The V(Cu)[0] defect (site 1 of 2) in InCu3O2 [No. 72] (36-atom cell, from the pure elements) was studied in DFT (LDA) (remark: doubtful: it includes the strain energy of another functional's geometry), where its energy of formation equals 0.08 eV.

Within DFT-r2SCAN, the Se(i)[0] defect in bismuth(III) selenide (Bi2Se3) [No. 167] (30-atom cell, Se-rich) (remark: doubtful: it includes the strain energy of another functional's geometry) is found to have an energy of formation of 0.80 eV.

The V(Ta)[0] defect (12-fold site) in Ta7Ir [No. 200] (32-atom cell, Ta-rich) was studied in DFT-PBEsol, where its energy of formation equals 3.34 eV.

Within SOGGA, the Te(Se)[0] defect in Sc6PTe3Se2 [No. 12] (36-atom cell, from the pure elements) (remark: doubtful: it includes the strain energy of another functional's geometry) is found to have an energy of formation of 0.93 eV.

A neutral Hf interstitial in HfWTi2O8 [C2] (36-atom cell, from the pure elements) was studied in DFT-r2SCAN, where its energy of formation equals -0.20 eV.

The V(Te)[0] defect in MgZnSeTe [No. 160] (28-atom cell, from the pure elements) was studied in DFT-PBEsol, where its energy of formation equals 2.25 eV.

Within DFT-PBEsol, the V(O)[0] defect (site 1 of 4) in MgZn3Si2O8 [No. 5] (28-atom cell, from the pure elements) is found to have an energy of formation of 5.40 eV.

The H(i)[0] defect in YCu6Ge2 [No. 123] (36-atom cell, from the pure elements) was studied in DFT (LDA) (remark: doubtful: it includes the strain energy of another functional's geometry), where its energy of formation equals -0.26 eV.

The V(P)[0] defect in UPTe [No. 139] (30-atom cell, from the pure elements) was studied in DFT (LDA) (remark: doubtful: it includes the strain energy of another functional's geometry), where its energy of formation equals 2.16 eV.

Within BEEF-vdW, the V(Se)[0] defect (4-fold site) in Ag4Sn3Se8 [No. 166] (30-atom cell, from the pure elements) (remark: doubtful: it includes the strain energy of another functional's geometry) is found to have an energy of formation of 1.86 eV.

Within DFT-HSE06, a neutral Cu interstitial in GaAl3PAs3 [P3m1] (32-atom cell, from the pure elements) (remark: doubtful: it includes the strain energy of another functional's geometry) is found to have an energy of formation of 1.96 eV.

The V(Hf)[0] defect (site 2 of 2) in Hf4Zr3N7 [No. 12] (42-atom cell, from the pure elements) was studied in DFT-HSE06 (remark: doubtful: it includes the strain energy of another functional's geometry), where its energy of formation equals 2.60 eV.